Calculated properties

crystal & symmetry & case & theory & remark & result \\
\hline
cubic SrIrSi & P213, cubic & - & PBEsol & - & min. optical phonon freq. at Γ (imag. as negative) 47.52 1/cm \\
monoclinic VNbO4 & C2/c, monoclinic & - & HSE12 & - & largest single-site spin moment (m_max) 1.635 μ_B \\
hexagonal Ni2AuIn(10-10) slab & P6mm, hexagonal & 10.2 Å thin film & HSE06 & doubtful: it includes the strain energy of another functional's geometry & γ_surf 1.11 J/m^2 \\
rhombohedral SiSbSe3 & R-3, rhombohedral & sheet, 2-layer & rVV10 & - & cleavage energy E_cl 0.36 J/m^2 \\
triclinic Ba3Hf3As2P4 & P-1, triclinic & - & MS0 & - & density of states N(E) averaged over approximately E_F ± 0.4 eV 0.149 states/eV per atom \\
alpha-Sr2CrO4 & I4/mmm & (001) surface, 18.8 Å film & r²SCAN+rVV10 & - & total magnetic moment per atom 0.29 μB per atom \\
cubic Mg4AlTaO8 & F-43m, cubic & Ta-site Hf (HfTa), substitution level 1/4 & r2SCAN & - & total spin moment m_s of the cell 1 μ_B; largest single-site spin moment (m_max) 0.055 μ_B \\
Fe3Co3Pt2Ni2 & Pm & Ir substituting for Pt (14-fold site), 1 in 6 & PBEsol & - & density of states N(E) averaged over approximately E_F ± 0.4 eV 0.990 states/eV per atom; spin polarisation of the electronic states near the Fermi level -39.57 %; total spin moment m_s of the cell 46.37 μ_B; largest single-site spin moment (m_max) 2.822 μ_B \\
rhombohedral KTaO3 (potassium tantalum oxide) & R-3, rhombohedral & (10-11) face, 13.6 Å thin film & MS0 & doubtful: it includes the strain energy of another functional's geometry & γ_surf 0.51 J/m^2 \\
langasite-type Ca3Al3Si2TaO14 & - & Al-site Cd (CdAl), substitution level 1/9 & BEEF-vdW & doubtful: the cell isn't fully relaxed & total spin moment m_s of the cell 0.999 μ_B; largest single-site spin moment (m_max) 0.157 μ_B \\
NbTi2Te5Se & Cm & - & HSE06 & doubtful: it includes the strain energy of another functional's geometry & formation enthalpy -0.79 eV per atom \\
monoclinic FeCo2AlC & P2/m, monoclinic & Fe-site Mo (MoFe), substitution level 1/6 & r2SCAN & - & energy of substitution 0.28 eV \\
monoclinic CaPtSi(010) slab & P21/c, monoclinic & 5.7 Å thin film & r2SCAN & - & density of states N(E) averaged over approximately E_F ± 0.2 eV 0.405 states/eV per atom \\
monoclinic PdAuAg4(100) slab & C2/m, monoclinic & 8.5 Å thin film & r²SCAN+SOC & doubtful: it includes the strain energy of another functional's geometry & γ_surf 1.12 J/m^2 \\
trigonal BaIrSbO6(11-20) slab & P312, trigonal & 5.3 Å thin film & BLYP & - & total magnetic moment per atom 0.00 μB per atom \\
In8P7Sb & R3m & - & MS0 & - & calculated gap between the highest occupied and lowest unoccupied levels 0.000 eV \\
hexagonal Ti3GeN2 & P63/mmc, hexagonal & neutral vacancy on the Ti sublattice (VTi) (6-fold site), 48-atom simulation cell & PBEsol & - & density of states N(E) averaged over approximately E_F ± 0.4 eV 0.466 states/eV per atom \\
γ-lithium orthothiophosphate & - & S-site N (NS) (site 2 of 3), substitution level 1/16 & rMS-RPBEl & doubtful: it includes the strain energy of another functional's geometry & energy of substitution 2.27 eV \\
Zr5Al3N & P63/mcm & - & HSE06 & - & density of states N(E) averaged over approximately E_F ± 0.4 eV 0.492 states/eV per atom \\
trigonal TiNi3Zn2(10-10) slab & P-3m1, trigonal & 7.1 Å thin film & HISS & doubtful: it includes the strain energy of another functional's geometry & γ_surf 2.07 J/m^2 \\
tetragonal BeZnSn2As4 & I-4, tetragonal & - & PBEsol & - & bulk elastic modulus 64 GPa \\
hexagonal YScPt & P-62m, hexagonal & - & r2SCAN & - & density of states N(E) averaged over approximately E_F ± 0.2 eV 0.987 states/eV per atom \\
monoclinic SnGeSSe & P21/m, monoclinic & sheet, 2-layer & LDA & - & cleavage energy E_cl 0.33 J/m^2 \\
tetragonal Pd5SnSe & P4/mmm, tetragonal & neutral vacancy on the Pd sublattice (VPd) (12-fold site), 28-atom simulation cell & HSE06 & - & density of states N(E) averaged over approximately E_F ± 0.4 eV 0.468 states/eV per atom \\
Mn2CoAl & F-43m & - & PBEsol+DMFT & - & largest lasting magnetic moment of any d shell in the paramagnetic regime 3.160 μ_B; maximum short-time (τ = 0) d-shell moment 3.415 μ_B \\
CaMgC3 & Pmn21 & - & r2SCAN & doubtful: the cell and its end members may not have kept one structure & energy relative to the composition-weighted average of Mg2C3 and Ca2C3 in their Pnnm forms 27 meV per atom \\
BaPtIn2 & P21/m & - & LDA & - & density of states N(E) averaged over approximately E_F ± 0.4 eV 0.453 states/eV per atom \\
trigonal KAgRuF6 & P312, trigonal & neutral K self-interstitial (K_i), 27-atom simulation cell & PBEsol+DMFT & doubtful: the cells may be in different spin or electronic states, so their differences needn't come from the stated change & largest lasting magnetic moment of any d shell in the paramagnetic regime 0.952 μ_B; maximum short-time (τ = 0) d-shell moment 1.286 μ_B \\
NiCu2Zn3 & P4/mmm & - & PBEsol & without LO-TO splitting & highest optical phonon frequency at Γ 248 1/cm \\
monoclinic Cs2SiH2F4(010) slab & C2/m, monoclinic & 8.8 Å thin film & SevenNet-l3i5 (machine-learned potential) & - & γ_surf 0.29 J/m^2 \\
MoRuGe & - & (11-20) film, roughly 8 angstroms thick, using the ordered phase's crystallographic axes, outermost ruthenium atoms replaced by cobalt & HSEsol & - & density of states N(E) averaged over approximately E_F ± 0.2 eV 0.315 states/eV per atom \\
AgSn2 & I4/mmm & - & r2SCAN & - & density of states N(E) averaged over approximately E_F ± 0.4 eV 0.373 states/eV per atom \\